{"compound": "hydroxylated wurtzite ZnO(0001), with 5.6 bridging OH per nm²", "system": "surface Zn atom (bonded to 3 O, and to O of the adsorbate; 1.4 Å below the adsorbate-free surface's top heavy atom) beside the adsorbed product of the step O-GaMe2* + H2O → O-GaMe(OH)* + CH4 (earlier: GaMe3 binds at O-H and loses Me as CH4), coverage 0.92 per nm²", "method": "r2SCAN ΔSCF on r2SCAN+rVV10 geometries", "remark": "its lab check passed, but had no case like this; the slab has an unscreened polarization field; the product may have lower forms", "Zn 2p3/2 final-state shift vs. the substrate line [eV]": 0.18}